DFT results

r2SCAN meta-GGA predicts that Y3Ag3SbS8 (R-3m) has an unscreened Drude plasma energy of 1.64 eV, a minimum Drude plasma frequency over polarization directions of 0.14 eV, an energy of the lowest-lying plasmon of 16.31 eV, a threshold photon energy ħω_ib for interband absorption of 0.69 eV, a total solar absorptance of an opaque surface of 78 % and a daylight transmittance of a 10 nm film of 75 %.
r2SCAN meta-GGA predicts that InNb₁₄Ta (No. 123) has an unscreened Drude plasma energy of 5.34 eV, an energy of the lowest-lying plasmon of 20.58 eV, a Q_LSP (−ε′/ε″) at 633 nm of 0.52, a total solar absorptance of an opaque surface of 32 %, a daylight transmittance of a 10 nm film of 23 % and a width of the energy range where the principal components of Re ε differ in sign of 0.00 eV.